Calculated properties

Formula & Symmetry & Case & Theory & Remark & Result \\
\hline
Gd3Hg2Ni2 & Cmmm & - & r2SCAN & - & plasma frequency 3.43 eV; rms Fermi velocity 4.07 ×10⁵ m/s; resistivity times mean free path 18.1 ×10⁻¹⁶ Ω m²; lowest plasma frequency 2.51 eV; highest plasma frequency 3.82 eV; resistivity times mean free path along best axis 14.6 ×10⁻¹⁶ Ω m² \\
Au3BiSr4 & I4/mmm & - & r2SCAN & - & mean Bader charge (Sr) 1.37 e; mean Bader charge (Au) -1.32 e; mean Bader charge (Bi) -1.55 e \\
AgAl6Ga5 & C2/m & - & r2SCAN & - & electrons per atom (filled shells, Ag 4d) 9.7; band centre from the Fermi level (filled shells, Ag 4d) -5.91 eV; electrons per atom (filled shells, Ga 4s) 1.2; band centre from the Fermi level (filled shells, Ga 4s) -5.69 eV; electrons per atom (filled shells, Ga 4p) 2.0; band centre from the Fermi level (filled shells, Ga 4p) -4.49 eV \\
ClF2Pu & Cmcm & - & r2SCAN & - & nearest neighbours (Pu–F) 2.41 Å; nearest neighbours (Pu–Cl) 2.82 Å \\
NiO8P2V & P2_1/m & - & r2SCAN+U shifted to the HSE06 gap & - & refractive index at 589 nm (along b) 1.84; refractive index at 589 nm (at 28° from a) 1.92; refractive index at 589 nm (at 30° from c) 2.15 \\
Li2Ag3OsO6 & C2/m & - & r2SCAN & - & nearest neighbours (Os–O) 1.88 Å; nearest neighbours (Ag–O) 2.07 Å; nearest neighbours (Li–O) 2.07 Å \\
Rh2RuTa & P4/mmm & 99Ru Mössbauer effect & r2SCAN & - & isomer shift against Ru metal (Ru) -0.05 mm/s; quadrupole coupling (Ru) -0.15 mm/s; field gradient Vzz (Ru) -1.88 ×10²¹ V/m²; field gradient's asymmetry (Ru) 0.00 \\
Hf6GaP2 & P-62m & - & r2SCAN & metallic, and in good metals electrons carry most of the heat & bulk over shear modulus 1.72; longitudinal sound speed 4.66 km/s; transverse sound speed 2.67 km/s; mean sound speed 2.97 km/s; Debye temperature 334 K; minimum lattice thermal conductivity 0.80 W/(m K) \\
CK2O7PSc & P2_1/m & - & r2SCAN & - & mean electron effective mass 8.80 electron masses \\
CaLa3Pd8 & R3m & - & r2SCAN & - & plasma frequency 2.97 eV; rms Fermi velocity 3.82 ×10⁵ m/s; resistivity times mean free path 22.3 ×10⁻¹⁶ Ω m²; lowest plasma frequency 2.96 eV; highest plasma frequency 3.01 eV; resistivity times mean free path along best axis 21.4 ×10⁻¹⁶ Ω m² \\
CuIrTi6 & I4/mmm & - & r2SCAN & - & formation energy -0.31 eV per atom \\
IrMgSr2 & R3m & - & r2SCAN+rVV10 & - & states at the Fermi level per eV per atom of its element (Sr 4d) 0.59; states at the Fermi level per eV per atom of its element (Ir 5d) 0.38 \\
AgAlNa2P2 & Ibam & - & r2SCAN & - & field gradient Vzz (Al) 0.71 ×10²¹ V/m²; field gradient's asymmetry (Al) 0.73; quadrupole coupling size (Al) 2.51 MHz; highest NQR line (Al) 0.694 MHz; field gradient Vzz (P) -1.33 ×10²¹ V/m²; field gradient's asymmetry (P) 0.47 \\
In4Mg2Zr & I4/mmm & - & r2SCAN & - & unscreened plasma energy of free electrons 4.98 eV; lowest plasmon 12.25 eV; plasmonic quality −ε1/ε2 at 633 nm 0.11; sunlight absorbed by an opaque piece 39 %; daylight through a 10 nm film 16 %; width of hyperbolic range 0.00 eV \\
BaO3Sn2 & Cmcm & - & r2SCAN & - & distance to the next valence band 0.62 eV \\
AgBi3O2(PO4)2 & P1 & - & r2SCAN & - & mean electron effective mass 1.20 electron masses \\
Ru(CO)3(BF4)2·3H2O & R-3 & - & r2SCAN+rVV10 shifted to the HSE06 gap & - & refractive index at long wavelengths 1.58; electronic permittivity 2.49; refractive index at 589 nm 1.60; birefringence at long wavelengths 0.015; birefringence at 589 nm 0.017; Abbe number 45 \\
Ir2PtTi & P4/mmm & - & r2SCAN & - & reflectance (450 nm) 66 %; reflectance (550 nm) 64 %; reflectance (633 nm) 64 %; reflectance (650 nm) 63 % \\
ScRu2GaC & Cmcm & - & r2SCAN & - & electrons per atom (filled shells, Sc 3d) 1.7; band centre from the Fermi level (filled shells, Sc 3d) -2.72 eV; electrons per atom (filled shells, Ru 4d) 7.2; band centre from the Fermi level (filled shells, Ru 4d) -2.74 eV; electrons per atom (filled shells, Ga 4s) 1.1; band centre from the Fermi level (filled shells, Ga 4s) -7.01 eV \\
potassium heptafluoroprotactinate(V) (K2PaF7) & C2/c & - & r2SCAN & - & field gradient Vzz (K) -1.43 ×10²¹ V/m²; field gradient's asymmetry (K) 0.84; quadrupole coupling size (K) 2.08 MHz; highest NQR line (K) 1.16 MHz; field gradient Vzz (Pa) 48.0 ×10²¹ V/m²; field gradient's asymmetry (Pa) 0.32 \\
LaScNi10 & Pmmm & - & r2SCAN & - & quadrupole coupling size (Sc) 21.0 MHz; highest NQR line (Sc) 4.50 MHz \\
Mn3Co4Sb & I4/mmm & - & r2SCAN & - & electrons per atom (filled shells, Mn 3d) 5.7; band centre from the Fermi level (filled shells, Mn 3d) -2.13 eV; electrons per atom (filled shells, Co 3d) 8.0; band centre from the Fermi level (filled shells, Co 3d) -1.76 eV; electrons per atom (filled shells, Sb 5s) 1.5; band centre from the Fermi level (filled shells, Sb 5s) -10.95 eV \\
Al2Si2O5(OH)4 & Cc & - & r2SCAN+rVV10 & - & electron mass (at 26° from [101]) 0.47 m_e; electron mass (along b) 0.49 m_e; electron mass (along [10−1]) 0.50 m_e \\
CuGa5Rh6 & Cmmm & - & r2SCAN & - & mean interband ε2 from 800 to 2500 nm 22 \\
Ag4AlMg3 & I4/mmm & - & r2SCAN & - & absorption of a small sphere in water (400 to 700 nm) 11 μm²/μm³; absorption of a small sphere in water (700 to 1350 nm) 5.1 μm²/μm³ \\
C6H16Cl2N12O & Cmc21 & - & r2SCAN+rVV10 & - & field gradient Vzz (O) -13.6 ×10²¹ V/m²; field gradient's asymmetry (O) 0.86; quadrupole coupling size (O) 8.40 MHz; highest NQR line (O) 2.27 MHz \\
AuGa4Ir3Y2 & P-4m2 & - & r2SCAN & - & states at the Fermi level per eV per atom of its element (Y 4d) 0.60; states at the Fermi level per eV per atom of its element (Ir 5d) 0.49; states at the Fermi level per eV per atom of its element (Au 5d) 0.078; states at the Fermi level per eV per atom of its element (Ga 4s) 0.055; states at the Fermi level per eV per atom of its element (Ga 4p) 0.36 \\
Ir2Ti3Zn & P4/mmm & - & r2SCAN & - & permittivity at 633 nm (ε1) 0.48; permittivity at 633 nm (ε2) 20 \\
B2CYb & P4_2/mbc & - & r2SCAN & - & field gradient Vzz (C) 1.90 ×10²¹ V/m²; field gradient's asymmetry (C) 0.12 \\
O3Pt2Rb & R-3m & - & r2SCAN & - & mean electron effective mass 3.00 electron masses \\
In2Pd3Ti2 & R-3m & - & r2SCAN & - & interband ε2 (0.5 eV) 69; interband ε2 (0.75 eV) 41; interband ε2 (1 eV) 35; interband ε2 (1.25 eV) 27; interband ε2 (1.5 eV) 27; interband ε2 (2 eV) 21 \\
CaRuZn3 & Cmcm & 99Ru Mössbauer effect & r2SCAN & - & isomer shift against Ru metal (Ru) -0.17 mm/s; quadrupole coupling (Ru) -0.18 mm/s; field gradient Vzz (Ru) -2.30 ×10²¹ V/m²; field gradient's asymmetry (Ru) 0.20 \\